Calculated properties

Compound  Case  Functional  Result
saddle point for the gas-phase SiCl(CH3)3 + CH3OH → SiCl(CH3)2(OCH3) + CH4 protonolysis reaction  on the singlet potential energy surface  ωB97X-D3(BJ)  Si-C distance (breaking bond) 2.21 Å; Si-C Mayer bond order (breaking bond) 0.69; H-O distance (breaking bond) 1.10 Å; H-O Mayer bond order (breaking bond) 0.56; Si-O distance (forming bond) 1.82 Å; Si-O Mayer bond order (forming bond) 0.71
gaseous SiPhCl2⁻  singlet, anion of: dichloro(phenyl)silicon  ωB97X-D3(BJ)  Si-C distance (center to ligand) 1.937 Å; Si-Cl distance (center to ligand) 2.205 Å; C-Si-Cl angle 96 degrees; Cl-Si-Cl angle 97 degrees
gaseous Si(tBu)4  -  PBE0-D3(BJ)  Si-C distance (centre to ligand) 1.960 Å; intrinsic atomic orbital charge on the central Si 0.97 e; Bader charge on the central Si 2.67 e
the second transition state in the aqueous cleavage of the Si-C bond of Si(NH2)3-CH2SiH3 (a cluster model of SiCN) by OH⁻  3 further explicit waters, etchant at 1 mol/L, associative path; at this point: Si-C breaks and H transfer  B3LYP-D4/C-PCM  Si-C distance (bond to the leaving group) 2.780 Å; magnitude of the imaginary frequency 224 cm-1
TS1 (aqueous Si–C cleavage by OH⁻, Si(NH2)3-CH2SiH3 cluster model of SiCN)  3 further explicit waters, etchant at 1 mol/L, associative path; at this point: Si-O forms  B3LYP-D4/C-PCM  Si-C distance (bond to the leaving group) 1.889 Å; magnitude of the imaginary frequency 145 cm-1; Si-O distance (forming bond) 2.378 Å; angle between the forming bond and the bond to the leaving group 84 degrees
intermediate in the aqueous cleavage of the Si-C bond of SiF3-CH2CH2SiH3 (a cluster model of SiC or SiCO) by water  3 further explicit waters, in pure water, associative path; at this point: adduct  B3LYP-D4/C-PCM  Si-C distance (bond to the leaving group) 1.874 Å; Si-O distance (new bond) 1.702 Å; angle between the new bond and the bond to the leaving group 122 degrees
second transition state in the aqueous cleavage of the Si-C bond of Si(OSiH3)(OH)2-CH3 (a cluster model of a low-k organosilicate) by HF  3 further explicit waters, etchant at 1 mol/L, associative path; at this point: Si-C breaks and 3 H transfers  B3LYP-D4/C-PCM  Si-C distance (bond to the leaving group) 2.067 Å; magnitude of the imaginary frequency 1252 cm-1
third transition state in the aqueous cleavage of the Si-C bond of Si(CH2SiH3)2F-CH2SiH3 (a cluster model of SiC or SiCO) by water  3 further explicit waters, in pure water, associative path; at this point: Si-C breaks and 2 H transfers  B3LYP-D4/C-PCM  Si-C distance (bond to the leaving group) 2.703 Å; magnitude of the imaginary frequency 358 cm-1